Simulation summary

DD-RSH-CAM with r2SCAN's spin-orbit coupling run on Ca7Pb6La2Ge6Si3O34 (space group Pm) finished: computed VBM–CBM gap = 5.22 eV